Simulation summary

With rev-vdW-DF2, we obtain for ZrTiSe₂S₂ (P-3m1, trigonal) (superlattice with a 2 + 2 repeat) a formation energy of -1.43 eV/atom.